{"compound": "Ca₃Pd₂Au intermetallic", "space_group": "#65", "method": "MS-B86bl", "remark": "doubtful: it includes the strain energy of another functional's geometry", "E_f [eV atom⁻¹]": -0.6}